Computed values

P6/mmm TaB2(10-11) on F-43m BN(110); r2SCAN+rVV10 (remark: this method failed a lab check: work of separation); W_sep: 1.29 J m-2
monoclinic LaTaO4 (100)/rhombohedral BiFeO3 (11-20); r2SCAN+rVV10; W_sep: 1.47 J m-2; shortest interatomic distance across the interface: 2.24 angstrom; interface dipole Δ: -0.52 eV
tetragonal MnO2 (100)/monoclinic Al2O3 (100); r2SCAN+rVV10; W_sep: 0.92 J m-2; shortest interatomic distance across the interface: 1.83 angstrom; interface dipole Δ: 1.00 eV
rhombohedral Y2C (0001)/cubic CdTe (110); r2SCAN+rVV10 (remark: this method failed a lab check: work of separation); W_sep: 1.91 J m-2